DFT results

Crystal	Symmetry	System	Theory	Remark	Result	experimental value
Co6HfZr2Si6	C2/m, monoclinic	uniaxial [100] strain of -0.75%	PET-OMat-S (machine-learned potential)	-	volume per atom 13 Å³ per atom	-
BaSnGe3O9	P-6c2, hexagonal	pressure: 8 GPa	WC	-	hole effective mass (harmonic mean over directions) 3.443 m_e	-
MgCdPb2O4	Pm, monoclinic	strained +1.8% in shear between [001] and [010]	HSE06@PBE	-	calculated band gap 3.0 eV	-
Al4TeSeS2	P3m1, trigonal	-	HSEsol	-	calculated direct gap Eg,dir 1.885 eV	-
Ti2SiGe3	Cm, monoclinic	-	r2SCAN meta-GGA	-	formation energy per atom -0.1 eV per atom	-
Cu3N	Pm-3m	-2.4% uniaxial strain along [001]	HSE06 hybrid DFT	-	calculated band gap 0.8 eV	unstrained Cu3N (anti-ReO3, Pm-3m): optical gap 1.92 eV (UV-vis absorption)
dolomite CaMgC2O6	R-3	-	AM05	doubtful: it includes the strain energy of another functional's geometry	formation energy per atom -2.2 eV per atom	formation enthalpy -558.8 kcal/mol, or -2.423 eV/atom (298 K)
wurtzite silicon carbide	-	uniaxial [1-100] strain of -2%	DFT (PBE)	-	energy relative to the unstrained structure 6.318 meV/atom; applied uniaxial stress (σ > 0 for tension) -9.613 GPa	-